DFT results

L10 PtNi, (110) surface, 7.6 Å thick film | DFT (PBEsol) | near-Fermi-level density of states (DOS, window half-width ≈ 0.2 eV) 2.103 states/eV per atom
orthorhombic VSnO<sub>4</sub> in Cmmm, no. 65, (100) surface, 13.0 Å thick film | SevenNet-l3i5 (machine-learned potential) | surface energy per unit area 0.96 J m-2